Mg2Si2As3P in C2 by evGW0 -> calculated bandgap 2.20 eV